Simulation summary

We ran r2SCAN on polar orthorhombic (Pca21) Hf0.5Zr0.5O2 with Ba on 3.12% of the cation sites and compensating vacancies on 1.56% of the O sites (stress-free, one quasi-random Zr16Hf15BaO63 cell) and found that its mean static k value at fixed strain is 24.1, its long-axis (a) static dielectric constant, strain-clamped is 21.1, its static dielectric constant along b at fixed strain is 25.4 and its clamped static relative permittivity along the polar axis c is 25.8. We ran LDA on anatase-phase TiO2 in which 2 Sc and 1 W replace Ti atoms in a cell of 16 formula units (lowest arrangement found, stress-free, space group P-4m2, the ideal anatase cell's axes a ≤ b, single domain at 0 K and fixed strain) (remark: the same calculation in r2SCAN+rVV10 missed its lab check; functionals give different space groups) and found that its orientationally averaged static dielectric constant is 51.6, its static relative permittivity along the a axis is 65.9, its ε_b(0) is 65.9 and its ε_c(0) is 23.0. We ran LDA on monoclinic P21/c Hf0.25Zr0.75O2 doped with 6.25% Ge on the cation sites (stress-free, one quasi-random Zr23Hf7Ge2O64 cell) and found that its mean static k value at fixed strain is 18.9, its lowest eigenvalue of the clamped static dielectric tensor is 15.8, its intermediate principal component of the static permittivity tensor (clamped) is 19.5 and its largest principal static dielectric constant at fixed strain is 21.5. When Lu,Ta-codoped polar orthorhombic HfO2 (Pca2₁) with 6.25% Lu and 6.25% Ta on the cation sites (stress-free, one quasi-random Hf28Lu2Ta2O64 cell) is calculated with LDA, the mean static k value at fixed strain is 21.5, the long-axis (a) static dielectric constant, strain-clamped is 19.4, the static dielectric constant along b at fixed strain is 23.9 and the clamped static relative permittivity along the polar axis c is 21.1. We ran r2SCAN on aluminum and tungsten co-doped tetragonal-phase ZrO2 (P42/nmc), at 12.5% and 6.25% of cation sites, respectively (stress-free, one quasi-random Zr26Al4W2O64 cell) (remark: the same calculation in r2SCAN+rVV10 missed its lab check; the tetragonal cell is distorted, and is tetragonal only on average) and found that its mean static k value at fixed strain is 33.6, its lowest eigenvalue of the clamped static dielectric tensor is 19.2, its intermediate principal component of the static permittivity tensor (clamped) is 31.0 and its largest principal static dielectric constant at fixed strain is 50.4. We ran r2SCAN on polar orthorhombic (Pca21) HfO2 with Ca on 3.12% of the cation sites and compensating vacancies on 1.56% of the O sites ((111) film at +2% biaxial strain, one quasi-random Hf31CaO63 cell) (remark: not checked against measurements) and found that its mean static k value at fixed strain is 24.2, its through-thickness static dielectric constant at fixed strain is 22.5, its ε_∞ (mean) is 4.63, its long-axis (a) static dielectric constant, strain-clamped is 20.4, its static dielectric constant along b at fixed strain is 26.0 and its clamped static relative permittivity along the polar axis c is 26.1. When P42/nmc tetragonal HfO2, Sm on 18.8% of cation sites, compensating O vacancies on 4.69% of O sites (stress-free, one quasi-random Hf26Sm6O61 cell) is calculated with LDA (remark: the same calculation in r2SCAN+rVV10 missed its lab check; the tetragonal cell is distorted, and is tetragonal only on average; the cell is held, and may deform if free; nearer to cubic than to tetragonal), the mean static k value at fixed strain is 26.7, the lowest eigenvalue of the clamped static dielectric tensor is 24.4, the intermediate principal component of the static permittivity tensor (clamped) is 27.3 and the largest principal static dielectric constant at fixed strain is 28.4. We ran PBEsol on Ba-doped monoclinic HfO2 (P21/c) with Ba on 3.12% of cation sites and charge-compensating vacancies on 1.56% of O sites (clamped to the polar phase's (111) plane at 0% biaxial strain, in its own lowest orientation, one quasi-random Hf31BaO63 cell) (remark: not checked against measurements) and found that its mean static k value at fixed strain is 24.7, its static relative permittivity perpendicular to the film, strain fixed, long axis ~55° and twofold axis ~55° from the normal, normal in its acute angle is 20.7, its ε_∞ (mean) is 4.91, its lowest eigenvalue of the clamped static dielectric tensor is 16.7, its intermediate principal component of the static permittivity tensor (clamped) is 22.8 and its largest principal static dielectric constant at fixed strain is 34.6. When anatase-phase TiO2 in which 1 Gd and 1 Ta replace Ti atoms in a cell of 8 formula units (lowest arrangement found, stress-free, space group P1, the ideal anatase cell's axes a ≤ b, single domain at 0 K and fixed strain) is calculated with PBEsol (remark: the same calculation in r2SCAN+rVV10 missed its lab check; the cell is polar, so this may be a frozen ferroelectric's response), the orientationally averaged static dielectric constant is 45.5, the static relative permittivity along the a axis is 55.8, the ε_b(0) is 56.1 and the ε_c(0) is 24.5. We ran r2SCAN on Pca21-phase ZrO2 with silicon on 3.12% of its cation sites and charge-uncompensated vacancies on 1.56% of its O sites (stress-free, one quasi-random Zr31SiO63 cell) (remark: not checked against measurements) and found that its mean static k value at fixed strain is 26.2, its ε_∞ (mean) is 5.24, its long-axis (a) static dielectric constant, strain-clamped is 21.9, its static dielectric constant along b at fixed strain is 28.8 and its clamped static relative permittivity along the polar axis c is 27.9. When Dy-doped monoclinic HfO2 (P21/c) with Dy on 6.25% of cation sites and charge-compensating vacancies on 1.56% of O sites (stress-free, one quasi-random Hf30Dy2O63 cell) is calculated with PBEsol, the mean static k value at fixed strain is 18.0, the lowest eigenvalue of the clamped static dielectric tensor is 15.1, the intermediate principal component of the static permittivity tensor (clamped) is 18.5 and the largest principal static dielectric constant at fixed strain is 20.3. We ran r²SCAN+rVV10 on monoclinic Hf0.5Zr0.5O2 (P21/c) with uncompensated O vacancies on 3.12% of O sites (clamped to the polar phase's (111) plane at 0% biaxial strain, in its own lowest orientation, one quasi-random Hf16Zr16O62 cell) (remark: not checked against measurements; the monoclinic phase is strongly distorted) and found that its mean static k value at fixed strain is 27.4, its static relative permittivity perpendicular to the film, strain fixed, long axis ~55° and twofold axis ~55° from the normal, normal in its acute angle is 21.9, its ε_∞ (mean) is 5.10, its lowest eigenvalue of the clamped static dielectric tensor is 16.6, its intermediate principal component of the static permittivity tensor (clamped) is 23.8 and its largest principal static dielectric constant at fixed strain is 42.0. We ran HSE06 on Ba,Ta-codoped polar orthorhombic Hf0.5Zr0.5O2 (Pca2₁) with 6.25% Ba and 12.5% Ta on the cation sites (stress-free, one quasi-random Hf13Zr13Ta4Ba2O64 cell) and found that its mean static k value at fixed strain is 26.6, its long-axis (a) static dielectric constant, strain-clamped is 22.7, its static dielectric constant along b at fixed strain is 29.4 and its clamped static relative permittivity along the polar axis c is 27.7. We ran r²SCAN+rVV10 on Ti-alloyed polar Pca2₁ ZrO2 with Ti on 6.25% of cation sites ((001) film at -2% biaxial strain, one quasi-random Zr30Ti2O64 cell) (remark: not checked against measurements) and found that its mean static k value at fixed strain is 25.1, its through-thickness static dielectric constant at fixed strain is 27.7, its ε_∞ (mean) is 5.19, its long-axis (a) static dielectric constant, strain-clamped is 21.5, its static dielectric constant along b at fixed strain is 26.2 and its clamped static relative permittivity along the polar axis c is 27.7. We ran HSE06 on P42/nmc tetragonal ZrO2, Ca on 6.25% of cation sites, compensating O vacancies on 3.12% of O sites (stress-free, one quasi-random Zr30Ca2O62 cell) (remark: the same calculation in r2SCAN+rVV10 missed its lab check; the tetragonal cell is distorted, and is tetragonal only on average; the cell is held, and may deform if free; functionals disagree widely) and found that its mean static k value at fixed strain is 33.5, its lowest eigenvalue of the clamped static dielectric tensor is 25.2, its intermediate principal component of the static permittivity tensor (clamped) is 34.5 and its largest principal static dielectric constant at fixed strain is 40.8. We ran PBEsol on TiO2 rutile with mixed substitutional and interstitial Ga doping (3 Ti-site Ga and 1 Ga_i per 16 f.u.) (lowest arrangement found, stress-free, space group P1, the ideal rutile cell's axes a ≤ b, single domain at 0 K and fixed strain) (remark: the same calculation in r2SCAN+rVV10 missed its lab check; the rutile cell can't hold a distortion that may lower it; undoped rutile TiO2 comes out much too soft) and found that its orientationally averaged static dielectric constant is 48.5, its static relative permittivity along the a axis is 49.6, its ε_b(0) is 40.6 and its ε_c(0) is 55.2. When tetragonal (P42/nmc) Hf0.5Zr0.5O2 (clamped to the polar phase's (001) plane at -3% biaxial strain, in its own lowest orientation, one quasi-random Hf16Zr16O64 cell) is calculated with LDA (remark: the same calculation in r2SCAN+rVV10 missed its lab check), the mean static k value at fixed strain is 37.4, the total (electronic + ionic) out-of-plane dielectric constant at fixed strain, with the fourfold axis normal to the film is 18.7, the lowest eigenvalue of the clamped static dielectric tensor is 18.7, the intermediate principal component of the static permittivity tensor (clamped) is 42.1 and the largest principal static dielectric constant at fixed strain is 51.2. When Te-alloyed polar Pca2₁ Hf0.5Zr0.5O2 with Te on 12.5% of cation sites (stress-free, one quasi-random Hf14Zr14Te4O64 cell) is calculated with PBEsol, the mean static k value at fixed strain is 28.3, the long-axis (a) static dielectric constant, strain-clamped is 28.4, the static dielectric constant along b at fixed strain is 30.3 and the clamped static relative permittivity along the polar axis c is 26.1. When ZrO2:Sr (monoclinic P21/c, 6.25 cat.% Sr, compensating V_O at 3.12% of O sites, dopants sequentially filling adjacent cation planes ⊥ polar-phase c axis) (stress-free, Zr30Sr2O62 cell) is calculated with r2SCAN, the mean static k value at fixed strain is 19.9, the lowest eigenvalue of the clamped static dielectric tensor is 17.3, the intermediate principal component of the static permittivity tensor (clamped) is 20.5 and the largest principal static dielectric constant at fixed strain is 22.0. When polar orthorhombic (Pca21) Hf0.5Zr0.5O2 with La on 12.5% of the cation sites and compensating vacancies on 3.12% of the O sites ((001) film at +2% biaxial strain, one quasi-random Hf14Zr14La4O62 cell) is calculated with PBEsol (remark: not checked against measurements; the polar phase is strongly distorted), the mean static k value at fixed strain is 30.8, the through-thickness static dielectric constant at fixed strain is 35.4, the ε_∞ (mean) is 5.19, the long-axis (a) static dielectric constant, strain-clamped is 24.4, the static dielectric constant along b at fixed strain is 32.5 and the clamped static relative permittivity along the polar axis c is 35.4. We ran HSE06 on Mn-doped monoclinic HfO2 (P21/c) with Mn on 9.38% of cation sites and charge-compensating vacancies on 4.69% of O sites (stress-free, one quasi-random Hf29Mn3O61 cell) and found that its mean static k value at fixed strain is 16.4, its lowest eigenvalue of the clamped static dielectric tensor is 14.5, its intermediate principal component of the static permittivity tensor (clamped) is 17.0 and its largest principal static dielectric constant at fixed strain is 17.6. We ran PBEsol on polar orthorhombic (Pca21) ZrO2 with Sr on 3.12% of the cation sites and compensating vacancies on 1.56% of the O sites ((111) film at 0% biaxial strain, one quasi-random Zr31SrO63 cell) (remark: not checked against measurements) and found that its mean static k value at fixed strain is 26.5, its through-thickness static dielectric constant at fixed strain is 27.0, its ε_∞ (mean) is 5.44, its long-axis (a) static dielectric constant, strain-clamped is 22.8, its static dielectric constant along b at fixed strain is 28.3 and its clamped static relative permittivity along the polar axis c is 28.4. When monoclinic P21/c Hf0.5Zr0.5O2 doped with 12.5% Sn on the cation sites (stress-free, one quasi-random Hf14Zr14Sn4O64 cell) is calculated with LDA, the mean static k value at fixed strain is 18.1, the lowest eigenvalue of the clamped static dielectric tensor is 15.0, the intermediate principal component of the static permittivity tensor (clamped) is 18.7 and the largest principal static dielectric constant at fixed strain is 20.6. We ran r²SCAN+rVV10 on Hf0.5Zr0.5O2 in the tetragonal P42/nmc phase with 6.25% titanium substitution on the cation sublattice (clamped to the polar phase's (001) plane at -3% biaxial strain, in its own lowest orientation, one quasi-random Hf15Zr15Ti2O64 cell) (remark: this method missed its lab check; the tetragonal cell is distorted, and is tetragonal only on average) and found that its mean static k value at fixed strain is 39.1, its total (electronic + ionic) out-of-plane dielectric constant at fixed strain, with the fourfold axis normal to the film is 17.7, its lowest eigenvalue of the clamped static dielectric tensor is 17.7, its intermediate principal component of the static permittivity tensor (clamped) is 43.9 and its largest principal static dielectric constant at fixed strain is 55.8. We ran LDA on polar orthorhombic (Pca21) HfO2 with Al on 6.25% of the cation sites and compensating vacancies on 1.56% of the O sites ((111) film at 0% biaxial strain, one quasi-random Hf30Al2O63 cell) (remark: not checked against measurements) and found that its mean static k value at fixed strain is 23.0, its through-thickness static dielectric constant at fixed strain is 24.5, its ε_∞ (mean) is 5.05, its long-axis (a) static dielectric constant, strain-clamped is 19.6, its static dielectric constant along b at fixed strain is 23.5 and its clamped static relative permittivity along the polar axis c is 25.8. We ran r2SCAN on polar orthorhombic (Pca21) HfO2 with Si on 3.12% of the cation sites and uncompensated vacancies on 3.12% of the O sites (stress-free, one quasi-random Hf31SiO62 cell) (remark: not checked against measurements) and found that its mean static k value at fixed strain is 22.3, its ε_∞ (mean) is 5.03, its long-axis (a) static dielectric constant, strain-clamped is 19.7, its static dielectric constant along b at fixed strain is 24.6 and its clamped static relative permittivity along the polar axis c is 22.5. We ran PBEsol on rutile TiO2 with 2 Al for Ti and 1 O vacancy in 8 formula units (lowest arrangement found, (110) film strained 50% of the way to the lattice of RuO2, space group Cm, the ideal rutile cell's axes a ≤ b, single domain at 0 K and fixed strain) (remark: the same calculation in r2SCAN+rVV10 missed its lab check; the cell is polar, so this may be a frozen ferroelectric's response; undoped rutile TiO2 comes out much too soft) and found that its orientationally averaged static dielectric constant is 52.9, its static dielectric constant ε_s normal to the film plane is 30.0, its static relative permittivity along the a axis is 30.7, its ε_b(0) is 30.7 and its ε_c(0) is 97.2. When Ca-substituted rutile TiO2 (16-f.u. supercell, 1 Ca_Ti, 1 oxygen vacancy) (lowest arrangement found, stress-free, space group Fmm2, the ideal rutile cell's axes a ≤ b, single domain at 0 K and fixed strain) is calculated with PBEsol (remark: the same calculation in r2SCAN+rVV10 missed its lab check; the rutile cell can't hold a distortion that may lower it; the cell is polar, so this may be a frozen ferroelectric's response; undoped rutile TiO2 comes out much too soft), the orientationally averaged static dielectric constant is 146, the static relative permittivity along the a axis is 112, the ε_b(0) is 112 and the ε_c(0) is 213. When a (001) superlattice of anatase TiO2 and SiO2 (3 and 1 cation planes in turn, stress-free, space group C2, the ideal anatase cell's axes a ≤ b, single domain at 0 K and fixed strain) is calculated with PBEsol (remark: the same calculation in r2SCAN+rVV10 missed its lab check), the orientationally averaged static dielectric constant is 20.0, the static k value (out of plane) is 15.1, the static relative permittivity along the a axis is 22.4, the ε_b(0) is 22.4 and the ε_c(0) is 15.2. We ran r²SCAN+rVV10 on m-phase Hf0.5Zr0.5O2 (P21/c), Si dopant at 6.25% of cation sites, non-charge-compensated O vacancies at 3.12% of O sites (stress-free, one quasi-random Hf15Zr15Si2O62 cell) (remark: not checked against measurements) and found that its mean static k value at fixed strain is 19.1, its ε_∞ (mean) is 4.98, its lowest eigenvalue of the clamped static dielectric tensor is 16.2, its intermediate principal component of the static permittivity tensor (clamped) is 19.6 and its largest principal static dielectric constant at fixed strain is 21.5. We ran r2SCAN on polar orthorhombic (Pca21) ZrO2 with Ga on 6.25% of the cation sites and compensating vacancies on 1.56% of the O sites ((001) film at +2% biaxial strain, one quasi-random Zr30Ga2O63 cell) (remark: not checked against measurements; the polar phase is strongly distorted) and found that its mean static k value at fixed strain is 31.1, its through-thickness static dielectric constant at fixed strain is 36.4, its ε_∞ (mean) is 4.93, its long-axis (a) static dielectric constant, strain-clamped is 21.9, its static dielectric constant along b at fixed strain is 35.0 and its clamped static relative permittivity along the polar axis c is 36.4. When (Ga, Ta) co-doped monoclinic Hf0.5Zr0.5O2 (P21/c) with 3.12% Ga and 3.12% Ta on the cation sites (stress-free, one quasi-random Hf15Zr15GaTaO64 cell) is calculated with r2SCAN, the mean static k value at fixed strain is 19.2, the lowest eigenvalue of the clamped static dielectric tensor is 16.0, the intermediate principal component of the static permittivity tensor (clamped) is 20.0 and the largest principal static dielectric constant at fixed strain is 21.7.